DFT results

According to transition-state theory on optB88-vdW//r2SCAN+rVV10, WF6 adsorbed on a full inhibitor layer of (dimethylamino)trimethylsilane (bound by SiMe3(NMe2) + H* → SiC3H9* + C2H7N; 2.8 per nm²), less one molecule per cell, on amorphous SiO2 with 4.1×10¹⁴ OH/cm² (1.45 nm² cell) (remark: not checked against measurements; one patch of a glass that a learned potential made; the slab has a lower form; with estimated vibrations) has a log10(k_des/s⁻¹) for molecular desorption at 250 °C of 12.0 and a log10(k_des/s⁻¹) for molecular desorption at 400 °C of 12.8. At the transition-state theory on r2SCAN+rVV10 level, trichloro(cyclopentadienyl)hafnium adsorbed on a full inhibitor layer of acetic acid (bound by AcOH → C2H3O2* + ½ H2; 7.4 per nm²) on clean W(110) (1.48 nm² cell) (remark: not checked against measurements; with estimated vibrations) shows a log10(k_des/s⁻¹) for molecular desorption at 150 °C of 12.1. According to transition-state theory on r2SCAN+rVV10, Si2Cl6 adsorbed on a full inhibitor layer of butanethiol (bound by BuSH → C4H9S* + ½ H2; 6.1 per nm²), less one molecule per cell, on clean Cu(111) (1.48 nm² cell) (remark: not checked against measurements; with estimated vibrations) has a log10(k_des/s⁻¹) for molecular desorption at 250 °C of 12.7. According to transition-state theory on optB88-vdW//r2SCAN+rVV10, MoCl5 adsorbed on a full inhibitor layer of dichlorodimethylsilane (bound by SiMe2Cl2 + H* → SiC2H6Cl* + HCl; 3.6 per nm²) on amorphous Al2O3 with 7.2×10¹⁴ OH/cm² (1.11 nm² cell) (remark: not checked against measurements; one patch of a glass that a learned potential made; the slab has a lower form; with estimated vibrations) has a log10(k_des/s⁻¹) for molecular desorption at 250 °C of 11.5 and a log10(k_des/s⁻¹) for molecular desorption at 400 °C of 12.7.